First-principles data

According to PBEsol ΔSCF on r2SCAN geometries, Va<sub>Zn</sub>–Al<sub>Ga</sub> in monoclinic ZnGaInO<sub>4</sub> (space group P2/m) (Ga and Zn ordered in rows, charge -2, atom: Ga with 5 O at 1.87 to 2.02 Å, 3.1 Å from the defect) (remark: such values missed their lab check, which had only other elements) has a core-level Ga 2p binding-energy shift (relative to the perfect crystal) of -0.87 eV.
At the rev-vdW-DF2 level, the reaction Al(N(CH3)2)3I* → Al(N(CH3)2)2I* + N(CH3)2* on Al-terminated Al3Ta(110) (remark: this method missed its lab check; the barrier may be too low, as DFT didn't follow the whole path) shows an activation barrier from the adsorbed reactant of 0.26 eV.
At the r2SCAN on r2SCAN+rVV10 geometries level, a Hf atom (in C9H24HfN3; bonded to 3 N, and to 3 O of the surface) of the adsorbed product of the step O-H* + Hf(NEtMe)4 → O-Hf(NEtMe)3* + HNEtMe on hydroxylated alpha-phase Al<sub>2</sub>O<sub>3</sub> (0001) with 15.3 × 10¹⁴ bridging OH groups per cm² (adsorbate coverage of 0.73 per nm²) (remark: the product may have lower forms) shows a Bader charge of Hf (ground state) of 2.50 e, a Bader charge of Hf (with the core hole, counting its charge) of 2.52 e and an adsorbate's gain of Bader electrons with the core hole (which overstates the charge transfer) of 0.26.
According to a collision-limit estimate on r2SCAN-D4//PBE0-D3(BJ), the gas-phase reaction Si(OMe)3(SMe) → Si(OMe)3 + SMe (remark: not checked against measurements) has a log10 of an upper bound on the high-pressure rate constant in s⁻¹ (200 °C) of -21.6, a log10 of an upper bound on the high-pressure rate constant in s⁻¹ (300 °C) of -14.6 and a log10 of an upper bound on the high-pressure rate constant in s⁻¹ (400 °C) of -9.6.
According to RPBE//PBE0-D3(BJ), the gas-phase reaction Al(C2H5)2(dmap) → Al(C2H5)2 + dmap (dmap: 1-dimethylamino-2-propoxide) (remark: not checked against measurements) has a reaction enthalpy at 298 K of 433.5 kJ/mol.
At the LAK on r2SCAN geometries level, an O atom (neighbours Zn at 1.93 Å (which has 3 O), Zn at 2.03 Å (4 O), In at 2.06 Å (4 O), Zn at 2.15 Å (4 O); 2.59 Å from the defect) at interstitial H (charge -1; as H on metal; nearest metals Zn at 1.7 Å, Zn at 1.7 Å, Zn at 1.8 Å, In at 2.9 Å and Zn at 3.3 Å) in amorphous In-Ga-Zn oxide (In:Ga:Zn = 5:1:6) (remark: such values missed their lab check; a learned potential made the glass; usually not the lowest form at this charge; includes a lasting rearrangement of the glass) shows a quadrupole coupling C_Q of ¹⁷O of -2.04 MHz and a field-gradient asymmetry η of 0.75.
At the ωB97M-V//ωB97X-D3(BJ) level, the gas-phase dissociative electron attachment e⁻ + AsH(vinyl) → As(vinyl)⁻ + H (remark: not checked against measurements) shows a thermochemical threshold energy at 0 K of 1.89 eV.
At the optB88-vdW//rev-vdW-DF2 level, Mo(CH3C(CH2)(CH3)N)((CH3)3CN)Cl2 adsorbed on Mo(110) (remark: the same calculation in rev-vdW-DF2 missed its lab check) shows a formation energy (against Mo(s), CH4(g), NH3(g), HCl(g) and H2(g)) of -0.45 eV.
According to ωB97X-D3(BJ), the ligand-exchange reaction Ir(acac)(CO)2 + SiH2I2 → IrI(CO)2 + SiH2IOC(CH3)(CHC(CH3)(O)) in the gas phase (acac: acetylacetonate) has a transition-state entropy at 298 K and 1 bar (relative to the separated reactants, singlet path, step 1 of 2) of -181.6 J/(mol K) and a zero-point contribution to the transition-state enthalpy (relative to the separated reactants, singlet path, step 1 of 2) of 0.7 kJ/mol.
At the r²SCAN level, the P_Ti substitutional defect at the coherent heterointerface of C54 TiSi<sub>2</sub>(001) and α-quartz SiO<sub>2</sub>(0001) (O-terminated) (substituting on the most compressed Ti site, one solute atom per 0.59 nm², matched at 1:1 surface cells, rotated by 0.1°, SiO2 strained by -2.9% and -3.4%, with a the shortest axis and c the longest) (remark: not checked against measurements; an idealized interface, with no sites tried inside the SiO2; the solute relaxes over 1 Å off that site) shows a segregation energy from a substitutional site in bulk TiSi2 (negative if bound) of -2.34 eV.
According to optB88-vdW//r2SCAN+rVV10, HfCl4 adsorbed on a full inhibitor layer of (dimethylamino)trimethylsilane (bound by SiMe3(NMe2) + H* → SiC3H9* + C2H7N; 2.5 per nm²), less one molecule per cell, on disordered RuO2 layer on Ru(0001), with 3.8 OH per nm² (a model of ruthenium's native oxide) (1.57 nm² cell) (remark: not checked against measurements; its electronic state is in doubt; one patch of a glass that a learned potential made) has a molecular adsorption energy (negative if bound) of -2.38 eV.
According to ωB97X-D3(BJ), gaseous P(OEt) (name: ethoxophosphorus) has a P-O distance of 1.621 Å.
At the ωB97M-V/SMD//B3LYP-D4 with no outer waters level, the aqueous conversion of [VOF4(H2O)]⁻ (distorted octahedral, singlet) to [VOF4]⁻ (square pyramidal, singlet) (balanced with H2O(l)) (remark: not checked against measurements) shows a standard Gibbs energy change at 25 °C of -6.5 kJ/mol.
At the PBEsol + Boltzmann transport with a constant relaxation time level, tetragonal TaTe<sub>4</sub> (space group P4/mcc) (cell and coordinates from the r²SCAN meta-GGA) (remark: the same calculation in r2SCAN missed its lab check on Hall coefficients for a constant mean free path; without dispersion, so weakly bound layers or chains may lie too far apart; so anisotropic that a polycrystal's value can lie far from the mean) shows an ordinary weak-field Hall coefficient at 295 K (negative if electron-like) (field along a) of -6.65 ×10⁻¹⁰ m³/C, an ordinary weak-field Hall coefficient at 295 K (negative if electron-like) (field along c) of -35.6 ×10⁻¹⁰ m³/C and an ordinary weak-field Hall coefficient at 295 K (negative if electron-like) (averaged over directions) of -16.3 ×10⁻¹⁰ m³/C.
At the scalar-relativistic PBE0 level, an isolated system of one neutral magnesium atom and one neutral palladium atom (lowest-energy state found, zero impact parameter, as a function of c.m. collision energy) (remark: not checked against measurements) shows a distance of closest approach (at 1000 eV) of 0.510 Å and a distance of closest approach (at 3000 eV) of 0.3405 Å.
According to HSE06 on r2SCAN+rVV10 geometries, polar orthorhombic (Pca21) Hf0.5Zr0.5O2 with Ca on 3.12% of the cation sites and compensating vacancies on 1.56% of the O sites (clamped to the polar phase's (001) plane at -2% biaxial strain, in its own lowest orientation, one quasi-random Zr16Hf15CaO63 cell) (remark: not checked against measurements) has an energy relative to the polar Pca21 film of -27.9 meV per formula unit.